[HSE06 + transition-state theory with a kT/h prefactor] Ga dangling bond backed by two As atoms and one O atom near the Al2O3 interface with the cation-terminated (001) face of In0.5Ga0.5As, 0.5 Å into the In0.5Ga0.5As from interface 2, the lower cation-terminated (001) face of In0.5Ga0.5As against Al2O3, total charge +1, reaction: Ga-H + H in a bond of the channel → bare Ga + H2 (remark: one path at one site in one model; the bonds that change differ from those named; not checked against measurements): log₁₀ of the forward reaction rate (s⁻¹) including zero-point energy at 125 °C = 2.7, log₁₀ of the forward reaction rate (s⁻¹) including zero-point energy at 400 °C = 7.1, log10 of the backward rate constant in s⁻¹, including ZPE correction, at 125 °C = 0.9, log10 of the backward rate constant in s⁻¹, including ZPE correction, at 400 °C = 6.0